One impact of a neutral 50 eV Ar atom on Si(100)-2×1 fully covered by Br-Si-Si-Br dimers (incident at 75° from the normal, on a line that passes 1.18 Å from Br 2.1 Å above the top and 0.66 Å from Br 2.1 Å above the top, slab at 0 K, at the moment of the greatest force on the projectile) was studied in r2SCAN molecular dynamics (remark: one trajectory, not a mean), where its force on the bombarding species equals 22.0 eV/Å, its r_NN(projectile–Br) equals 1.85 Å, its depth z of the projectile (z = 0 at the topmost host atom, z > 0 below) equals -3.27 Å and its kinetic energy carried by the projectile equals 40.66 eV.
Within PBEsol ΔSCF on r2SCAN+rVV10 geometries, a surface O atom (bonded to 2 Si, and to Zr of the adsorbate; 0.6 Å below the adsorbate-free surface's top heavy atom) beside intact adsorbed Zr(NEtMe)4 on dehydrated a-SiO2 surface carrying free OH groups (1.4 per nm²) alongside strained, exposed Si atoms (coverage 0.69 per nm²) (remark: its lab check passed, but had no case like this; one small patch, and a learned potential made the glass; the surface is metastable, as it has a lower form; at best metastable, as a reacted form is lower) is found to have an O 1s BE (vs. E_vac of the adsorbate-free surface, one-point calibration to experiment) of 537.02 eV and an O 1s core-level shift with respect to the substrate line of -1.15 eV.
Within optB86b-vdW on r2SCAN geometries, a Sn atom occupying a Si lattice site (Sn_{Si}) in RuSi (#221) (remark: not checked against measurements) is found to have a solution energy of Sn relative to bulk Sn and bulk Si of 2.18 eV.
the gas-phase protolysis In(CH3)(NH2)2 + NH3 → In(NH2)3 + CH4 was studied in PW6B95-D3(BJ)//ωB97X-D3(BJ) (remark: the same calculation in ωB97M-V missed its lab check on activation energies), where its 298 K activation enthalpy for the singlet channel measured from the separated-reactant asymptote equals 105.2 kJ/mol.
A surface Y atom (bonded to 5 O, and to S of the adsorbate; 0.9 Å below the adsorbate-free surface's top heavy atom; one of 3 alike) beside reacted EtSH (split into C2H5S (on Y) and H (on O)) on C-type (bixbyite) Y2O3(111) without adsorbates (coverage 0.52 per nm²) was studied in PBEsol ΔSCF on r2SCAN+rVV10 geometries (remark: its lab check passed, but had no case like this; its calibration, in a metal, may not carry over; other products may be lower; less sure for a transition metal in a compound), where its Y 3d5/2 BE (vs. E_vac of the adsorbate-free surface, one-point calibration to experiment) equals 160.80 eV.
interstitial H near the interface of SiO2 on the polar faces of GaN (1.5 Å into the amorphous SiO2 from interface 1, the Ga face, (0001), of GaN against SiO2, bonded to 1 O at charge +1, bonded to 1 Ga at charge -1) was studied in HISS (remark: one site in one model; the H stays a proton, with its electrons on the stack's own atoms; the same calculation in HSE06 missed its lab check), where its effective Hubbard correlation energy U of the defect at charge 0 equals -0.95 eV.
Within r2SCAN+rVV10 + transition-state theory with a kT/h prefactor, an O vacancy near the interface of orthorhombic HfO2(100) on amorphous SiO2 (1.9 Å into the amorphous SiO2 from interface 1, total charge 0, reaction: Si-Si + H2 → Si-H + H-Si) (remark: one path at one site in one model; may include a change elsewhere in the stack; the products have a lower arrangement; not checked against measurements) is found to have a log10(k_reverse [s⁻¹]) at 125 °C, incl. ZPE of -10.3 and a log10(k_reverse [s⁻¹]) at 400 °C, incl. ZPE of -0.6.
Within DFT-r2SCAN, the Si–Sr complex (Si_{La}–Sr_{La}) in hexagonal La2O3 (#164) (charge 0, C1 but nearly Cs symmetry, local vibrational mode: the 4th highest of 4) (remark: its lab check passed, but had no case like this) is found to have a harmonic vibrational frequency shift on substituting ³⁰Si for the defect's ²⁸Si of -6.8 1/cm.
Within HSE06 on r2SCAN geometries, an O atom (bonded to 1 In and 2 Ga; 3.47 Å from the defect) at an O vacancy with one H 4.2 Å away (charge -1; as H on metal; the missing O was bonded to 2 In and 1 Zn; the metals nearest to the vacant site are In at 1.6 Å, In at 1.8 Å, Zn at 2.2 Å, Zn at 2.6 Å and In at 3.4 Å) in InGaZnO4 in a low-density amorphous state at 5.24 g/cm³ (remark: such values missed their lab check; a learned potential made the glass; metals trap two of the electrons, and in HSE06 such forms are almost never as stable as charge +1) is found to have a ¹⁷O quadrupole coupling C_Q (eQV_zz/h) of 4.74 MHz.
An O atom (neighbours Ga at 1.81 Å (which has 4 O), Ga at 1.92 Å (3 O), In at 2.12 Å (5 O); 2.17 Å from the defect) at an O vacancy (charge 0; the missing O was bonded to 4 Ga; nearest metals Ga at 1.3 Å, Ga at 1.6 Å, Ga at 2.3 Å, Ga at 2.3 Å and Ga at 3.4 Å) in amorphous In-Ga mixed oxide with a molar In-to-Ga ratio of 1:5 (1 eV broadening, energy scale calibrated to ZnO's measured peak) was studied in r2SCAN with a full core hole (remark: not checked against measurements; a learned potential made the glass), where its oxygen K-edge photoabsorption cross section at peak 1 of 4 equals 0.99 Mb, its σ_peak (O K-edge, 2nd of 4 peaks) equals 0.99 Mb, its O K-edge absorption cross section at the 3rd of 4 peaks equals 0.31 Mb and its O K-edge XAS peak cross-section (peak 4 of 4) equals 0.30 Mb.
Within DFT-r2SCAN, an In atom (bonded to 6 O; 3.26 Å from the defect) at an O vacancy with one H 2.8 Å away (charge -1; as H on metal; the missing O was bonded to 3 In; the metals nearest to the vacant site are In at 1.5 Å, In at 1.9 Å, In at 2.3 Å, In at 2.8 Å and In at 3.4 Å) in amorphous In-Zn mixed oxide with a molar In-to-Zn ratio of 5:1 (remark: not checked against measurements; a learned potential made the glass; metals trap two of the electrons, and in HSE06 such forms are almost never as stable as charge +1; without the cell's charged background, about 0.2 eV higher per unit of positive charge; with the core hole its sign may differ) is found to have an In 1s BE shift (initial state only) vs. mean In BE of the defect-free film of -0.22 eV and an initial-state ΔBE(In 1s) vs. the same atom without the defect of -0.05 eV.
Within HSE06 ΔSCF on r2SCAN+rVV10 geometries, an Al atom (in CH3AlCl; bonded to C and Cl, and to 3 O of the surface) of the adsorbed product of the step O-H* + AlMe2Cl → O-AlMeCl* + CH4 on amorphous Ta2O5 with 4.7 OH per nm² (coverage 0.79 per nm²) (remark: not checked against measurements; one small patch, and a learned potential made the glass; the surface is metastable, as it has a lower form; the product may have lower forms) is found to have an Al 2p3/2 BE shift from the vapor-phase Me2AlCl value for Al with bonds to 2 C and Cl of -1.95 eV.
Within DFT-r2SCAN, an O atom (bonded to 1 In and 2 Ga; 3.25 Å from the defect) at an O vacancy (charge 0; the missing O was bonded to 1 In, 1 Ga and 1 Zn; nearest metals Ga at 1.6 Å, Zn at 1.8 Å, In at 2.5 Å, Zn at 3.2 Å and Ga at 3.3 Å) in amorphous In-Ga-Zn oxide (In:Ga:Zn = 1:2:1) (remark: such values missed their lab check; a learned potential made the glass) is found to have a ¹⁷O quadrupole coupling C_Q (eQV_zz/h) of 6.17 MHz and an EFG tensor asymmetry of 0.32.
Within r2SCAN ΔSCF, an O atom (of a hydroxyl; neighbours Ga at 1.92 Å (which has 3 O), Zn at 2.09 Å (4 O), Zn at 2.11 Å (4 O); H at 0.984 Å; 0.98 Å from the defect) at an O vacancy holding two H (charge +2; as one H on metal and a hydroxyl; the missing O was bonded to 1 Ga and 3 Zn; nearest metals Ga at 1.6 Å, Zn at 2.1 Å, Zn at 2.1 Å, Zn at 2.6 Å and In at 3.4 Å) in a-InGaZnO (In:Ga:Zn = 1:3:6) (remark: a learned potential made the glass; without the cell's charged background, about 0.2 eV higher per unit of positive charge) is found to have an O 1s chemical shift in binding energy, referenced to the average of all O sites in the defect-free film of 2.09 eV.
A Ga atom (with a share of the trapped electrons; neighbours O at 1.84, 1.89 and 2.00 Å; nearest metal Ga at 2.47 Å; 1.57 Å from the defect) at an O vacancy (charge 0; the missing O was bonded to 2 Ga; nearest metals Ga at 1.6 Å, Ga at 1.7 Å, Ga at 2.6 Å, In at 3.3 Å and In at 3.5 Å) in amorphous In-Ga mixed oxide with a molar In-to-Ga ratio of 1:2 was studied in HSE06 on r2SCAN geometries (remark: such values missed their lab check; a learned potential made the glass), where its ⁷¹Ga quadrupole coupling C_Q (eQV_zz/h) equals 32.6 MHz and its EFG tensor asymmetry equals 0.56.
gaseous WF4(NiPr2) (name: (diisopropylamido)tetrafluorotungsten) was studied in ωB97M-V//ωB97X-D3(BJ) (remark: not checked against measurements), where its EA_ad equals 1.55 eV.
An O atom (bonded to 1 In and 2 Ga; 3.98 Å from the defect) at interstitial H (charge +1; as a hydroxyl; nearest metals In at 2.5 Å, Ga at 2.5 Å, Ga at 2.7 Å, Ga at 3.1 Å and Ga at 3.1 Å) in amorphous In-Ga mixed oxide with a molar In-to-Ga ratio of 1:1 was studied in LAK on r2SCAN geometries (remark: such values missed their lab check; a learned potential made the glass; includes a lasting rearrangement of the glass), where its ¹⁷O quadrupole coupling C_Q (eQV_zz/h) equals -5.52 MHz.
The etch step *AsH + HBr(g) → Br (on 1 In) + *AsH-H (HBr splitting its H-Br bond; once the site has reacted with 1 HBr) on clean (110) facet of In0.5Ga0.5As (1.46 nm² cell) was studied in rev-vdW-DF2//r2SCAN+rVV10 (remark: not checked against measurements; the alloy is an ordered stand-in), where its binding energy of the reactant to the surface (negative if bound) equals -0.67 eV and its energy change on forming the product from the separated reactants equals -0.50 eV.
The reaction H* + H* → H2(g) (recombinative desorption) at two bonded surface atoms (Ga-H and As-H) on biaxially strained GaAs(110) (+1.5% in plane, otherwise clean) (1.39 nm² cell) was studied in rev-vdW-DF2//r2SCAN+rVV10 (remark: r2SCAN+rVV10 missed its lab check on barriers; a higher saddle may lie on the way), where its activation energy E_a equals 1.30 eV and its reverse reaction barrier relative to the adsorbed product state equals 1.33 eV.
Within HISS, a near-interface V_Ga for Si3N4 on polar-face Al0.25Ga0.75N (3.9 Å into the Al0.25Ga0.75N from interface 2, the N face, (000-1), of Al0.25Ga0.75N against Si3N4, at a site bonded to 4 N, Fermi level at the VBM of Al0.25Ga0.75N, against α-Ga) (remark: one site in one model; the defect moves or rebonds away from this site; not converged with the cell's size; a hybrid's energy for a metal is a doubtful reference; not checked against measurements) is found to have a formation energy of the defect with charge q = -3 of 15.27 eV.
Within DFT-HSE06, the B–P complex (B_{C}–P_{Si}) in 4H-SiC (4H polytype, charge +1, spin 1/2, on the quasi-cubic site of C and the quasi-cubic site of Si, about C1 symmetry) is found to have a spin population summed over all B atoms of 0.31 electrons, a spin population summed over all C atoms of 0.51 electrons, a spin population summed over all P atoms of 0.01 electrons and a spin population summed over all Si atoms of 0.17 electrons.
the cleavage of the Si-N bond of Si(NHSiH3)2F-NHSiH3, a silicon nitride model cluster, by H₂O with acetic acid assistance in water (3 further explicit waters, etchant at 1 mol/L, associative path) was studied in r2SCAN-D4/SMD//B3LYP-D4 (remark: this method missed its lab check), where its free energy of the pre-reaction complex with respect to the isolated reactants at 25 °C equals 19.7 kJ/mol, its activation free energy from the separated reactants to the first transition state (Si–O bond formation) at 25 °C equals 39.2 kJ/mol, its free-energy difference at 25 °C (first intermediate, an adduct, minus separated reactants) equals 28.7 kJ/mol, its ΔG of TS2 vs. separated reactants (H transfer, 25 °C) equals 29.3 kJ/mol, its Gibbs energy ΔG of the 2nd intermediate (addition complex) relative to the infinitely separated reactants at 25 °C equals 20.7 kJ/mol and its free energy of adduct intermediate IM3 with respect to the isolated reactants at 25 °C equals 6.9 kJ/mol.
adsorbed TaF5 reacting with adsorbed H to give adsorbed TaF4 plus adsorbed HF on the Si-terminated (10-12) surface of TaSi2 precovered with 13.8 H per nm² (1.53 nm² cell) was studied in rev-vdW-DF2 (remark: this method missed its lab check on clean surfaces' barriers; the surface itself rearranges; the barrier may be too high, as the path starts above the reactants' lowest state; the layer rearranges into a higher form than its reference, and a lower one may exist; the barrier may be too low, as DFT didn't follow the whole path; DFT didn't follow the whole path), where its E_TS − E_IS, with the reactants adsorbed separately as the initial state equals 2.15 eV.
Within RPBE//r2SCAN+rVV10, the ligand transfer F* + Ga(CH3)3 → CH3* + GaF(CH3)2, which hands CH3 to a top Ga atom (originally bonded to 5 F) on GaF3(01-12) at its fivefold site (2.01 nm² cell) (remark: not checked against measurements) is found to have a relative energy of the most stable bound configuration found, referenced to the separated reactants of -1.24 eV and a reaction energy from the strongest-bound state located to the separated products of 1.47 eV.
the reaction Rh(hfac)(CO)2* → Rh(CF3C(O)CC(CF3)O)(CO)2* + H* on Rh(211) precovered with 10.1 H per nm² (1.78 nm² cell, hfac: hexafluoroacetylacetonate) was studied in optB88-vdW//rev-vdW-DF2 (remark: the same calculation in rev-vdW-DF2 missed its lab check on clean surfaces' barriers; the barrier may be far too high, as the path may not begin at the reactant's lowest pose), where its forward activation barrier from the adsorbed reactant equals 1.22 eV and its energy of the activated complex relative to the reactant in the gas phase equals -1.56 eV.
InP (F-43m) with Mn on 3.12% of the In sites (6.1×10²⁰ cm⁻³) (periodic array of neutral dopants, at the undoped r2SCAN+rVV10 lattice, site symmetry -43m, no spin-orbit coupling) was studied in TASK on r2SCAN geometries (remark: not checked against measurements), where its manganese character of the conduction band edge equals 0.3 % and its spin splitting at the bottom of the conduction band (E_minority − E_majority) equals 0.019 eV.
Within DFT (LDA), HfO2:(Mg,Mo) in the polar Pca2₁ phase, on 6.25% and 6.25% of cation sites respectively (stress-free, one quasi-random Hf28Mg2Mo2O64 cell, uniform polarization reversal through the tetragonal structure) (remark: not checked against measurements; the tetragonal structure is distorted) is found to have a ferroelectric switching barrier of 58.2 meV per formula unit, an E_reversed − E_initial (dopants fixed in place) of -2.3 meV per formula unit and a half the switched polarization along c of 57.1 μC/cm².
Within DFT-r2SCAN, the Hf–O complex (Hf_{In}–O_{i}) in bixbyite In2O3 (charge -1, C1 symmetry, local vibrational mode: the 4th highest of 5, mostly of atoms other than the defect's O) (remark: its lab check passed, but had no case like this; may lie within the host's longitudinal optical band) is found to have an isotopic shift in harmonic frequency when the defect's ¹⁶O is replaced by ¹⁸O of -2.7 1/cm.
Within rev-vdW-DF2, the band of the bend of OH bonded to two Hf (the lower in wavenumber of 2 such; 2 modes per cell) at the reacting site after the step O-H* + MoF6 → O-MoF5* + HF on hydroxylated m-HfO2(-111) with 2.3 terminal and 2.3 bridging OH groups per nm² (1.3 nm² cell) (remark: not checked against measurements; other bonds also changed, which the equation doesn't show; the product may have lower forms) is found to have a per-cell infrared absorption intensity for light polarized normal to the surface of 25 km/mol.
H2O adsorbed on Ir(111) precovered with 2.5 Me-amd per nm² (1.61 nm² cell, Me-amd: N,N'-dimethylacetamidinate) was studied in r2SCAN+rVV10//rev-vdW-DF2 (remark: the same calculation in rev-vdW-DF2 missed its lab check on clean surfaces; the clean surface's cell may differ in width; it binds differently on the clean surface), where its ΔE_ads relative to the clean surface (positive = weaker adsorption) equals 0.08 eV.
Within LC-ωPBE-D3(BJ)/SMD//B3LYP-D4, Si–O bond rupture in Si(OH)3-OH on reaction with H3PO4 in aqueous medium (6 further explicit waters, etchant at 1 mol/L, associative path) (remark: this method missed its lab check) is found to have a G(product complex) − G(separated reactants) at 25 °C of 16.6 kJ/mol.
Within r2SCAN on PBEsol geometries, randomly placed interstitial B atoms in Co (P63/mmc) (6.2 per 100 lattice sites, begun with parallel moments) (remark: many defects may have changed form on relaxing; not fully relaxed; this functional tends to overestimate metals' moments) is found to have a mean absolute local magnetic moment of 1.64 μ_B and a largest local magnetic moment magnitude of 1.90 μ_B.